According to HSE06 on r2SCAN geometries, a Zn atom (bonded to 4 O; 2.85 Å from the defect) at interstitial H (charge +1; as a hydroxyl; nearest metals Zn at 2.3 Å, Zn at 2.4 Å, Zn at 2.5 Å, Ga at 2.8 Å and Zn at 2.8 Å) in a-In–Ga–Zn–O with cation ratio In:Ga:Zn = 1:3:6 (remark: such values missed their lab check; a learned potential made the glass; the sign means little, as η is near 1) has a C_Q(⁶⁷Zn) of -24.4 MHz. At the LAK on r2SCAN geometries level, a Zn atom (bonded to 4 O; 3.59 Å from the defect) at interstitial H (charge -1; as a hydroxyl; nearest metals Ga at 2.6 Å, In at 2.7 Å, In at 2.7 Å, Zn at 2.8 Å and Zn at 2.8 Å) in a-In–Ga–Zn–O with cation ratio In:Ga:Zn = 3:1:2 (remark: such values missed their lab check; a learned potential made the glass; metals trap two of the electrons, and in HSE06 such forms are almost never as stable as charge +1; includes a lasting rearrangement of the glass) shows a C_Q(⁶⁷Zn) of -20.3 MHz. According to r²SCAN, a Zn atom (bonded to 4 O; to 5 O without the defect; 3.33 Å from the defect) at interstitial H (charge -1; as H on metal; nearest metals In at 1.8 Å, In at 2.0 Å, Ga at 3.2 Å, Zn at 3.3 Å and Ga at 3.5 Å) in a-In–Ga–Zn–O with cation ratio In:Ga:Zn = 3:1:1 (remark: such values missed their lab check; a learned potential made the glass; usually not the lowest form at this charge) has a C_Q(⁶⁷Zn) of -19.4 MHz and a η_Q of 0.67. At the HSE06 on r2SCAN geometries level, a Zn atom (bonded to 4 O; 3.77 Å from the defect) at an O vacancy (charge 0; the missing O was bonded to 3 Ga; nearest metals Ga at 1.4 Å, Ga at 1.7 Å, Ga at 2.4 Å, Zn at 3.4 Å and Zn at 3.7 Å) in amorphous ternary oxide containing gallium and zinc in a mole ratio of 1 to 2 (remark: such values missed their lab check; a learned potential made the glass; includes a lasting rearrangement of the glass) shows a C_Q(⁶⁷Zn) of -14.6 MHz. At the HSE06 on r2SCAN geometries level, a Zn atom (bonded to 4 O; 3.31 Å from the defect) at an O vacancy (charge +2; the missing O was bonded to 2 In and 2 Zn; nearest metals Zn at 2.0 Å, In at 2.4 Å, Zn at 2.6 Å, In at 2.9 Å and Zn at 3.3 Å) in amorphous ternary oxide containing indium and zinc in a mole ratio of 1 to 5 (remark: such values missed their lab check; a learned potential made the glass) shows a C_Q(⁶⁷Zn) of 18.8 MHz. According to LAK on r2SCAN geometries, a Zn atom (bonded to 4 O at 1.92 to 2.07 Å) (the higher in coupling of 2 such) in amorphous ternary oxide containing indium and zinc in a mole ratio of 1 to 2 (undefected host, quenched structure no. 4) (remark: such values missed their lab check; a learned potential made the glass; the sign means little, as η is near 1) has a C_Q(⁶⁷Zn) of 22.4 MHz. At the r²SCAN level, a Zn atom (bonded to 4 O; to 5 O without the defect; 1.83 Å from the defect) at an O vacancy (charge 0; the missing O was bonded to 1 Ga and 3 Zn; nearest metals Zn at 1.4 Å, Zn at 1.8 Å, Zn at 2.1 Å, Ga at 2.2 Å and Ga at 3.5 Å) in amorphous ternary oxide containing gallium and zinc in a mole ratio of 1 to 1 (remark: such values missed their lab check; a learned potential made the glass; the sign means little, as η is near 1) shows a C_Q(⁶⁷Zn) of -9.6 MHz and a η_Q of 0.92. According to HSE06 on r2SCAN geometries, a Zn atom (bonded to 3 O; 3.61 Å from the defect) at an O vacancy (charge 0; the missing O was bonded to 4 Zn; nearest metals Zn at 1.6 Å, Zn at 1.7 Å, Zn at 1.7 Å, Zn at 2.0 Å and Zn at 3.1 Å) in amorphous ternary oxide containing gallium and zinc in a mole ratio of 1 to 5 (remark: such values missed their lab check; a learned potential made the glass) has a C_Q(⁶⁷Zn) of 52.3 MHz. At the LAK on r2SCAN geometries level, a Zn atom (bonded to 4 O; 2.66 Å from the defect) at an O vacancy holding two H (charge 0; as two H on metals; the missing O was bonded to 4 In; nearest metals In at 2.2 Å, In at 2.3 Å, In at 2.4 Å, In at 2.8 Å and Zn at 3.0 Å) in a-In–Ga–Zn–O with cation ratio In:Ga:Zn = 2:1:3 (remark: such values missed their lab check; a learned potential made the glass; the sign means little, as η is near 1) shows a C_Q(⁶⁷Zn) of -24.9 MHz. According to LAK on r2SCAN geometries, a Zn atom (bonded to 5 O at 1.98 to 2.47 Å) in a-In–Ga–Zn–O with cation ratio In:Ga:Zn = 5:1:6 (undefected host, quenched structure no. 6) (remark: such values missed their lab check; a learned potential made the glass) has a C_Q(⁶⁷Zn) of -23.2 MHz. At the HSE06 on r2SCAN geometries level, a Zn atom (bonded to 4 O; 3.78 Å from the defect) at interstitial H (charge +1; as a hydroxyl; nearest metals Zn at 2.6 Å, In at 2.6 Å, Ga at 2.6 Å, In at 2.7 Å and Zn at 2.8 Å) in amorphous form of InGaZnO4 (remark: such values missed their lab check; a learned potential made the glass; includes a lasting rearrangement of the glass) shows a C_Q(⁶⁷Zn) of -18.2 MHz. According to LAK on r2SCAN geometries, a Zn atom (bonded to 4 O at 1.97 to 2.19 Å) in amorphous In-Ga-Zn oxide (In:Ga:Zn = 1:3:2) (defect-free, quenched sample 8) (remark: such values missed their lab check; a learned potential made the glass) has a C_Q(⁶⁷Zn) of 25.2 MHz. At the HSE06 on r2SCAN geometries level, a Zn atom (bonded to 4 O; 3.91 Å from the defect) at an O vacancy (charge +2; the missing O was bonded to 2 Ga and 1 Zn; nearest metals Ga at 1.7 Å, Ga at 2.3 Å, Zn at 2.5 Å, Ga at 3.4 Å and Zn at 3.7 Å) in a-In–Ga–Zn–O with cation ratio In:Ga:Zn = 2:3:1 (remark: such values missed their lab check; a learned potential made the glass; includes a lasting rearrangement of the glass) shows a C_Q(⁶⁷Zn) of 26.9 MHz. According to r2SCAN with semicore states, a Zn atom (bonded to 4 O at 1.92 to 2.04 Å) in amorphous ternary oxide containing indium and zinc in a mole ratio of 1 to 1 (undefected host, quenched structure no. 7) (remark: such values missed their lab check; a learned potential made the glass) has a C_Q(⁶⁷Zn) of 18.6 MHz. At the r²SCAN level, a Zn atom (bonded to 4 O; 2.70 Å from the defect) at interstitial H (charge +1; as a hydroxyl; nearest metals Ga at 2.5 Å, In at 2.7 Å, Zn at 2.7 Å, Zn at 2.7 Å and Zn at 2.9 Å) in a-In–Ga–Zn–O with cation ratio In:Ga:Zn = 1:1:2 (remark: such values missed their lab check; a learned potential made the glass) shows a C_Q(⁶⁷Zn) of 28.9 MHz and a η_Q of 0.53. According to LAK on r2SCAN geometries, a Zn atom (bonded to 4 O at 1.89 to 2.09 Å) in amorphous ternary oxide containing indium and zinc in a mole ratio of 5 to 1 (undefected host, quenched structure no. 6) (remark: such values missed their lab check; a learned potential made the glass) has a C_Q(⁶⁷Zn) of -18.6 MHz.